[r²SCAN + Landauer transport] fcc-Rh Σ9 ATGB with boundary planes (552) and (1̄1̄2) and rotation axis [11̄0] (remark: this method missed its lab check): RA = 0.411 fΩ m², electron reflection coefficient R (mean), (552) side incidence = 48.1 %, electron reflection coefficient R (mean), (1̄1̄2) side incidence = 48.9 %, Landauer G/A = 1.181 ×10¹⁵ S/m²
[r²SCAN+rVV10] GaN (wurtzite), B content 16.7% of cation sites, zero pressure, one Ga₄₀B₈N₄₈ SQS, single-domain state (remark: not checked against measurements): C11 = 406 GPa, C12 = 144 GPa, C13 = 102 GPa, C33 = 396 GPa, C44 = 109 GPa
[LDA on r²SCAN geometries] beryllium oxide (P6₃mc), (0001) I1 intrinsic stacking fault, 3% out-of-plane compression, with work against the resulting constant stress counted in the energy: fault-induced potential step ΔV (electron potential energy), crossing towards the cation face = -0.185 eV
[optB88-vdW//rev-vdW-DF2] CH₃CH₂C on the mixed aluminum/scandium-terminated Al₃Sc (111) surface (remark: the same calculation in rev-vdW-DF2 missed its lab check): formation energy relative to CH₄(g) and H₂(g) = 2.44 eV
[rev-vdW-DF2] adsorption structure of WOCl₄ on unterminated cubic TaN(100), distorted, molecular adsorbate, areal density 0.65 nm⁻² (remark: the same calculation in r2SCAN+rVV10 missed its lab check; partly dissociated, with a bond stretched by over 18%; distant slab atoms move, so it may depend on the cell's size; the thin slab distorts; the surface is metastable, as it has a lower form): adsorption energy E_ads (negative = exothermic) = -5.82 eV
[PBE0-D3(BJ)] gaseous Zr(SiH3)Cl3: molecular dipole = 0.52 D, highest occupied molecular orbital (HOMO) energy = -7.69 eV, calculated HOMO–LUMO gap = 4.84 eV, ZPVE = 71.8 kJ/mol, standard molar entropy S°_m(298 K) = 406 J/(mol K), harmonic vibrational frequency of the most intense IR band = 827 cm^-1
[DD-PBE0 on HSE06 geometries] m-zirconia, interstitial H neighboring interstitial H, charge -1, spin 1/2, about C1 symmetry, nucleus: Zr with 7 O at 2.08 to 2.26 Å, 3.24 Å from the atom with the most spin (remark: not checked against measurements; this charge is never the stable one): ⁹¹Zr nuclear quadrupole coupling constant (NQCC) = -13.8 MHz
[DFT-r2SCAN] Al (Fm-3m), Cu-H pair (Cu on Al's site and interstitial H), 108-site supercell (remark: not checked against measurements; only an order of magnitude, with no vibrational entropy): log₁₀ K_eq for the pairing reaction X + Y ⇌ XY at 100 °C (dilute limit, concentrations normalized per host atom) = 1.9, log₁₀ K_eq for the pairing reaction X + Y ⇌ XY at 400 °C (dilute limit, concentrations normalized per host atom) = 1.7
[r²SCAN+rVV10] 2-atom Zn cluster on the bare AlN(101̄0) surface, energetically preferred 3D or upright adsorption geometry (remark: the heaped form may be barely stable, or a saddle): shortest Zn-Zn bond length in the cluster = 2.54 Å, shortest bond length to surface N = 2.07 Å, sum of the Bader charges of the cluster atoms = -0.01 e, cluster net spin magnetic moment from Hirshfeld analysis = 0.0 Bohr magnetons, cluster–substrate binding energy excluding the relaxation of the detached cluster (positive = bound) = 1.60 eV
[DLPNO-CCSD(T)/CBS//B3LYP-D4 plus ωB97M-V/SMD solvation] H₃PO₄ + GeCl(OH)₃ → HCl + P(O)(OH)₂(OGe(OH)₃) in aqueous solution, non-ionized species at 1 mol·L⁻¹ in pure water, solvent not modeled explicitly (remark: checked against only a few measurements): reaction free energy at 25 °C = 31.2 kJ/mol
[rev-vdW-DF2] loss of one H atom from adsorbed CH₃CH to the surface, forming CH₃C* and H*, on Si-terminated Mo₃Si(110): length of the breaking C-H bond in the transition state = 1.76 Å, absolute value of the transition-state imaginary frequency, frozen slab = 570 cm^-1, Q_ads^TS (Bader, net) = -1.21 e, E_ZPE(TS) − E_ZPE(IS) = -0.13 eV
[PBE0-D3(BJ)//ωB97X-D3(BJ)] gas-phase bond fission of RuH₃ yielding RuH₂ + H (remark: not checked against measurements): 0 K bond dissociation energy = 2.43 eV
[transition-state theory on r²SCAN+rVV10] bare Mo(110), MoO2Cl2 adsorbed on a full inhibitor layer of 1,3-dimethylimidazol-2-ylidene (bound by IMe → C5H7N2* + ½ H2; 2.6 per nm²), 1.54 nm² cell (remark: not checked against measurements; the inhibitors move aside, over an unknown barrier; with estimated vibrations): activation energy of non-dissociative desorption at 400 °C (Arrhenius) = 1.68 eV, log10 A (s⁻¹), molecular desorption, 400 °C = 18.2, log10 of the molecular desorption rate constant in s⁻¹ at 250 °C = 1.9, log10 of the molecular desorption rate constant in s⁻¹ at 400 °C = 5.6, log10 of the molecular desorption rate constant in s⁻¹ at 550 °C = 7.9
[RPBE//rev-vdW-DF2] SiClI₂* on Si-terminated PtSi(011) (setting with b < a < c) (remark: the same calculation in rev-vdW-DF2 missed its lab check; a bond is so stretched that an adsorbate may be little more than its pieces): E_f (vs. HCl(g), SiH₄(g), HI(g), H₂(g)) = -2.37 eV
[r²SCAN-D4/SMD//B3LYP-D4] breaking of the silicon–hydrogen bond of Si(OSiH₃)₃-H, a cluster mimicking the native oxide of silicon, by HF in water, with 3 extra explicit water molecules and 1 M etchant, via an associative route (remark: this method missed its lab check; the change with temperature is unreliable): lg(k/s⁻¹) per bond from Eyring theory at 80 °C and c(etchant) = 1 mol/L = 1.8
[HSE06 ΔSCF on r²SCAN geometries] amorphous In-Ga oxide (In:Ga = 1:1), nearest metal to an H on metal at an O vacancy holding one H (charge -1; with two electrons trapped on metals) (remark: not checked against measurements; a learned potential made the glass; some sites may ionize in a larger cell; most sites are probably less stable than at charge +1): site-to-site variation (1σ) in the Ga 2p core-level shift across the 7 sites where the atom in question is Ga = 0.19 eV
[r²SCAN + T-matrix and Boltzmann transport] wurtzite ZnO (P63mc), Sn on Zn's site, charge +2, no free-carrier scattering, 1e20 defects/cm³, averaged over directions (remark: this method missed its lab check on dopants that give free carriers; the defect's scattering is probably a little low; the change in the bonds probably reaches beyond the atoms calculated): lattice thermal conductivity κ_L at 200 K = 48.0 W/(m K), lattice thermal conductivity κ_L at 400 K = 24.6 W/(m K), lattice thermal conductivity κ_L at 600 K = 16.2 W/(m K)
[DFT-HSE06] quartz (silica) (P3₂21), C-on-O substitution, charge +1, spin 1/2, about C1 symmetry, nucleus: O with 2 Si at 1.61 Å, 2.84 Å from the atom with the most spin (remark: this charge is never the stable one): isotropic hyperfine parameter a for ¹⁷O = -9.52 MHz, ¹⁷O anisotropic HFCC A_aniso (A∥ = A_iso + 2A_aniso) = -3.79 MHz, ¹⁷O quadrupole coupling constant = -5.29 MHz, quadrupolar asymmetry parameter η_Q = 0.21, spin density integrated over the atom's Voronoi cell = 0.022 electrons, s-projected spin magnetization within the atom's PAW sphere = 0.001 electrons
[HSE06 on r²SCAN geometries] amorphous InGaZnO₄, O atom (bonded to 1 In and 2 Ga; 2.57 Å from the defect) at an O vacancy (charge 0; the missing O was bonded to 3 In and 1 Ga; nearest metals In at 1.8 Å, In at 2.0 Å, In at 2.2 Å, Ga at 2.4 Å and Ga at 3.3 Å) (remark: such values missed their lab check; a learned potential made the glass): ¹⁷O quadrupolar coupling constant C_Q = 6.65 MHz
[PBE0-D3(BJ)//ωB97X-D3(BJ)] gas-phase ligand-exchange reaction SiH₃N(CH₃)₂ + SiCl₄ → SiH₂ClN(CH₃)₂ + SiHCl₃ (remark: not checked against measurements): ΔH_rxn at 298 K = -27.0 kJ/mol
[r²SCAN+rVV10] tetragonal (P42/nmc) Hf0.5Zr0.5O2 with B on 6.25% of the cation sites and compensating vacancies on 1.56% of the O sites, stress-free, one quasi-random Hf15Zr15B2O63 cell (remark: the tetragonal cell is distorted, and is tetragonal only on average): cell volume divided by the number of cation sites = 33.24 Å³
[scalar-relativistic Hartree-Fock] neutral Kr atom interacting with a neutral La atom in vacuum, ΔE = E_pair − ΣE_atom, lowest electronic state identified (remark: not checked against measurements): interatomic potential at 0.35 Å = 7947.3 eV, interatomic potential at 0.4 Å = 5437.2 eV, interatomic potential at 0.45 Å = 3868.1 eV, interatomic potential at 0.5 Å = 2857.4 eV, interatomic potential at 0.6 Å = 1661.4 eV, interatomic potential at 0.7 Å = 990.9 eV
[transition-state theory with Eckart tunneling on ωB97M-V//ωB97X-D3(BJ)] homogeneous gas reaction MoO₂F₂ + SiH₂Cl₂ → MoO(SiH₂ClO)ClF₂ (addition route) (remark: not checked against measurements; may be far slower at low pressure): log₁₀ of the second-order rate constant (cm³ molecule⁻¹ s⁻¹) in the infinite-pressure limit at 100 °C = -23.4, log₁₀ of the second-order rate constant (cm³ molecule⁻¹ s⁻¹) in the infinite-pressure limit at 200 °C = -21.6, log₁₀ of the second-order rate constant (cm³ molecule⁻¹ s⁻¹) in the infinite-pressure limit at 300 °C = -20.5, log₁₀ of the second-order rate constant (cm³ molecule⁻¹ s⁻¹) in the infinite-pressure limit at 400 °C = -19.6
[PBEsol ΔSCF on r²SCAN+rVV10 geometries] bare Si(100), with buckled dimers (p(2×2)), Cl atom (bonded to Si; Cl-Si 2.26 Å) of intact adsorbed Si2Cl6, coverage 0.85 per nm² (remark: not checked against measurements; at best metastable, as a reacted form is lower): Cl 2p3/2 binding energy shift relative to Cl bonded to Si in gas-phase Si₂Cl₆ = -3.30 eV
[r²SCAN+rVV10 on rev-vdW-DF2 geometries] alpha-phase Al₂O₃ with a clean exposed (0001) plane, ordered monolayer of the phosphonic acid C6H6F9O3P (R-PO(OH)2 → RPO3H* + H*, R = 1H,1H,2H,2H-perfluorohexyl, H* on a surface anion), molecular coverage 2.56 nm⁻², 1 per periodic cell (remark: not checked against measurements; protons moved, so the layer isn't quite the equation's product; includes a rearrangement of the surface): monolayer formation energy per molecule from the uncoated substrate and the vapor (negative values favorable) = -5.09 eV
[r²SCAN+rVV10] Ga₀.₇₅Sc₀.₂₅N (wurtzite), Lu content 2.08% of cation sites, zero pressure, one Ga₃₅Sc₁₂LuN₄₈ SQS: average Born effective charge of Ga perpendicular to the c axis = 2.70 e, mean transverse (Born) effective charge Z*_T of Ga for displacement and polarization along c = 2.79 e, average Born effective charge of Sc perpendicular to the c axis = 3.02 e, mean transverse (Born) effective charge Z*_T of Sc for displacement and polarization along c = 3.31 e, average Born effective charge of Lu perpendicular to the c axis = 2.84 e, mean transverse (Born) effective charge Z*_T of Lu for displacement and polarization along c = 3.10 e
[harmonic transition-state theory on rev-vdW-DF2] iodine transfer from adsorbed SiHI to the Si-terminated TiSi(210) surface (b < c < a setting) to form adsorbed SiH (remark: this method missed its lab check on barriers; the saddle has no imaginary mode on a rigid slab): log10 of the forward rate constant in s⁻¹ at 200 °C = 10.1, log10 of the forward rate constant in s⁻¹ at 300 °C = 10.5, log10 of the forward rate constant in s⁻¹ at 400 °C = 10.8, common logarithm of the rate constant of the back reaction in s⁻¹ per site, at 300 °C and unit coverages = 11.3
[ωB97M-V//ωB97X-D3(BJ)] gas-phase dissociation RuMeF3⁺ (rearranged) → RuMeF2 + F⁺ (remark: not checked against measurements; a ground state's spin is unsure; spin-contaminated; lacks the spin-orbit correction): dissociation energy at 0 K = 10.95 eV
[scalar-relativistic Hartree-Fock] neutral O atom interacting with a neutral Ne atom in vacuum, lowest-energy state found, zero impact parameter, as a function of c.m. collision energy (remark: not checked against measurements): classical turning point at 1 eV = 1.817 Å, classical turning point at 3 eV = 1.551 Å, classical turning point at 10 eV = 1.134 Å, classical turning point at 30 eV = 0.855 Å, classical turning point at 100 eV = 0.630 Å, classical turning point at 300 eV = 0.4515 Å
[HSE06 ΔSCF on r²SCAN+rVV10 geometries] gaseous (hexafluoroacetylacetonato)(vinyltrimethylsilane)copper (Cu(hfac)(vtms)), C atom (bonded to O and 2 C; one of 2 alike), isolated molecule (remark: its lab check passed, but lacked some of these elements): C 1s binding energy (referenced to the vacuum level, calibrated to one measured line) = 293.55 eV, E_B(C 1s) − E_B(C 1s of C bonded to 4 H in gas-phase CH₄) = 2.71 eV
[DD-r²SCAN] HfZrO4 (Pc), Pt on Hf's site, an ordered alloy, in its lowest form at each charge (remark: not checked against measurements): defect relaxation volume for q = 0 = 1.6 Å³, dE_f/dε for biaxial strain in the (001) plane, tension positive, q = 0 = -22 meV/%, strain derivative of the defect formation energy under uniaxial tension along [100], charge state 0 = -39 meV/%
[r²SCAN on HSE06 geometries] hafnium silicate (I4₁/amd), oxygen divacancy, charge +1, spin 1/2, about C2v symmetry, nucleus: Si with 4 O at 1.62 to 1.65 Å, 5.43 Å from the atom with the most spin, mean of 2 alike (remark: the isotropic part lacks core polarization): isotropic ²⁹Si hyperfine parameter A_iso = -12.0 MHz, anisotropic part b of the silicon-29 hyperfine interaction (where A∥ = a + 2b) = -0.52 MHz